Crystal, Symmetry, Case, Method, Remark, Result
cubic Sc₂O₃, Ia-3, "Zn interstitial defect, most stable configuration on the diffusion path", DFT-r2SCAN, not checked against measurements, "relaxation volume (charge +2, Fermi level at the valence band top) 6.9 Å³; relaxation volume (charge +2, Fermi level at the conduction band bottom) 9.6 Å³"
InGaZnO₄, P2/m, "Au-for-Ga substitution, Ga and Zn ordered in rows, charge -1, spin 1/2, about Cs symmetry, nucleus: Ga with 5 O at 1.91 to 1.97 Å, 3.12 Å from the atom with the most spin", DD-PBE0 on HSE06 geometries, -, quadrupole coupling eQVzz/h of ⁶⁹Ga -15.1 MHz; net spin on the atom (in its Voronoi cell) -0.001 electrons